crystal  method  remark  barrier height from the adsorbed reactant to the transition state [eV]
loss of one H atom from adsorbed HCO to the Ni/Si-terminated NiSi(111) surface, leaving CO* and H*  RPBE//rev-vdW-DF2  a much lower path may exist  1.28